Simulation summary

We ran scalar-relativistic ωB97M-V on a pair of neutral Rb and Y atoms in vacuum (lowest electronic state found, relative to the separate atoms) (remark: not checked against measurements) and found that its interaction energy ΔE_int at 0.3 Å is 9114.4 eV, its interaction energy ΔE_int at 0.35 Å is 6091.5 eV, its interaction energy ΔE_int at 0.4 Å is 4247.6 eV, its interaction energy ΔE_int at 0.45 Å is 3098.7 eV, its interaction energy ΔE_int at 0.5 Å is 2261.5 eV and its interaction energy ΔE_int at 0.6 Å is 1218.9 eV.
When an isolated pair of neutral Cr and Te atoms (lowest electronic state found, relative to the separate atoms) is calculated with scalar-relativistic Hartree-Fock (remark: not checked against measurements), the interaction energy ΔE_int at 2.2 Å is 0.423 eV.
When a pair of neutral Mg and Ir atoms in vacuum (lowest electronic state found, relative to the separate atoms) is calculated with scalar-relativistic ωB97M-V (remark: not checked against measurements; lacks spin-orbit coupling, which matters here), the interaction energy ΔE_int at 0.9 Å is 169.7 eV, the interaction energy ΔE_int at 1 Å is 106.9 eV, the interaction energy ΔE_int at 1.1 Å is 67.65 eV, the interaction energy ΔE_int at 1.2 Å is 43.33 eV, the interaction energy ΔE_int at 1.3 Å is 28.09 eV and the interaction energy ΔE_int at 1.4 Å is 18.20 eV.
When an isolated pair of neutral Zr and Hg atoms (lowest electronic state found, relative to the separate atoms) is calculated with scalar-relativistic LDA (remark: not checked against measurements), the interaction energy ΔE_int at 0.35 Å is 10732.8 eV, the interaction energy ΔE_int at 0.4 Å is 7387.8 eV, the interaction energy ΔE_int at 0.45 Å is 5168.0 eV, the interaction energy ΔE_int at 0.5 Å is 3676.5 eV, the interaction energy ΔE_int at 0.6 Å is 2004.7 eV and the interaction energy ΔE_int at 0.7 Å is 1171.2 eV.
When a pair of neutral Na and Os atoms in vacuum (lowest electronic state found, relative to the separate atoms) is calculated with scalar-relativistic r2SCAN (remark: not checked against measurements; lacks spin-orbit coupling, which matters here), the interaction energy ΔE_int at 0.9 Å is 150.5 eV, the interaction energy ΔE_int at 1 Å is 96.84 eV, the interaction energy ΔE_int at 1.1 Å is 61.99 eV, the interaction energy ΔE_int at 1.2 Å is 39.94 eV, the interaction energy ΔE_int at 1.3 Å is 25.69 eV and the interaction energy ΔE_int at 1.4 Å is 16.62 eV.
When a pair of neutral Al and Se atoms in vacuum (lowest electronic state found, relative to the separate atoms) is calculated with scalar-relativistic CCSD(T) (remark: not checked against measurements), the interaction energy ΔE_int at 2 Å is -3.271 eV.
We ran scalar-relativistic LDA on a pair of neutral Ar and Re atoms in vacuum (lowest electronic state found, relative to the separate atoms) (remark: not checked against measurements; lacks spin-orbit coupling, which matters here) and found that its interaction energy ΔE_int at 2.8 Å is 0.121 eV, its interaction energy ΔE_int at 3 Å is 0.026 eV, its interaction energy ΔE_int at 3.25 Å is -0.032 eV and its interaction energy ΔE_int at 3.5 Å is -0.051 eV.
We ran scalar-relativistic r2SCAN on a pair of neutral Ni and W atoms in vacuum (lowest electronic state found, relative to the separate atoms) (remark: not checked against measurements) and found that its interaction energy ΔE_int at 0.35 Å is 7391.0 eV, its interaction energy ΔE_int at 0.4 Å is 4974.4 eV, its interaction energy ΔE_int at 0.45 Å is 3464.2 eV, its interaction energy ΔE_int at 0.5 Å is 2479.9 eV, its interaction energy ΔE_int at 0.6 Å is 1325.2 eV and its interaction energy ΔE_int at 0.7 Å is 715.1 eV.
When a pair of neutral Si and Ar atoms in vacuum (lowest electronic state found, relative to the separate atoms) is calculated with scalar-relativistic CCSD(T) (remark: not checked against measurements), the interaction energy ΔE_int at 0.15 Å is 9127.1 eV, the interaction energy ΔE_int at 0.2 Å is 5267.9 eV, the interaction energy ΔE_int at 0.25 Å is 3313.0 eV, the interaction energy ΔE_int at 0.3 Å is 2249.6 eV, the interaction energy ΔE_int at 0.35 Å is 1633.1 eV and the interaction energy ΔE_int at 0.4 Å is 1194.3 eV.
We ran scalar-relativistic LDA on a pair of neutral O and Na atoms in vacuum (lowest electronic state found, relative to the separate atoms) (remark: not checked against measurements) and found that its interaction energy ΔE_int at 0.3 Å is 940.6 eV, its interaction energy ΔE_int at 0.35 Å is 651.9 eV, its interaction energy ΔE_int at 0.4 Å is 458.6 eV, its interaction energy ΔE_int at 0.45 Å is 326.8 eV, its interaction energy ΔE_int at 0.5 Å is 236.0 eV and its interaction energy ΔE_int at 0.6 Å is 128.2 eV.
When an isolated pair of neutral B and F atoms (lowest electronic state found, relative to the separate atoms) is calculated with scalar-relativistic CCSD(T) (remark: not checked against measurements), the interaction energy ΔE_int at 0.25 Å is 702.9 eV, the interaction energy ΔE_int at 0.3 Å is 480.6 eV, the interaction energy ΔE_int at 0.35 Å is 349.0 eV, the interaction energy ΔE_int at 0.4 Å is 261.6 eV, the interaction energy ΔE_int at 0.45 Å is 193.6 eV and the interaction energy ΔE_int at 0.5 Å is 140.1 eV.
When a pair of neutral Na and Se atoms in vacuum (lowest electronic state found, relative to the separate atoms) is calculated with scalar-relativistic MP2 (remark: not checked against measurements), the interaction energy ΔE_int at 1.8 Å is 1.549 eV, the interaction energy ΔE_int at 2 Å is -0.466 eV and the interaction energy ΔE_int at 2.2 Å is -1.681 eV.
When a pair of neutral Ca and Ba atoms in vacuum (lowest electronic state found, relative to the separate atoms) is calculated with scalar-relativistic r2SCAN (remark: not checked against measurements), the interaction energy ΔE_int at 1.3 Å is 63.22 eV, the interaction energy ΔE_int at 1.4 Å is 45.35 eV, the interaction energy ΔE_int at 1.5 Å is 32.66 eV, the interaction energy ΔE_int at 1.6 Å is 23.64 eV, the interaction energy ΔE_int at 1.8 Å is 12.26 eV and the interaction energy ΔE_int at 2 Å is 6.222 eV.
When a pair of neutral Si and V atoms in vacuum (lowest electronic state found, relative to the separate atoms) is calculated with scalar-relativistic ωB97M-V (remark: not checked against measurements), the interaction energy ΔE_int at 1 Å is 65.89 eV, the interaction energy ΔE_int at 1.1 Å is 40.56 eV, the interaction energy ΔE_int at 1.2 Å is 25.38 eV, the interaction energy ΔE_int at 1.3 Å is 16.02 eV, the interaction energy ΔE_int at 1.4 Å is 9.776 eV and the interaction energy ΔE_int at 1.5 Å is 5.645 eV.
When an isolated pair of neutral Br and Mo atoms (lowest electronic state found, relative to the separate atoms) is calculated with scalar-relativistic LDA (remark: not checked against measurements), the interaction energy ΔE_int at 1.3 Å is 47.02 eV, the interaction energy ΔE_int at 1.4 Å is 29.40 eV, the interaction energy ΔE_int at 1.5 Å is 17.91 eV, the interaction energy ΔE_int at 1.6 Å is 10.15 eV, the interaction energy ΔE_int at 1.8 Å is 1.427 eV and the interaction energy ΔE_int at 2 Å is -2.411 eV.
We ran scalar-relativistic Hartree-Fock on a pair of neutral O and Y atoms in vacuum (lowest electronic state found, relative to the separate atoms) (remark: not checked against measurements) and found that its interaction energy ΔE_int at 0.15 Å is 10310.9 eV, its interaction energy ΔE_int at 0.2 Å is 6044.9 eV, its interaction energy ΔE_int at 0.25 Å is 3865.9 eV, its interaction energy ΔE_int at 0.3 Å is 2547.4 eV, its interaction energy ΔE_int at 0.35 Å is 1735.7 eV and its interaction energy ΔE_int at 0.4 Å is 1222.5 eV.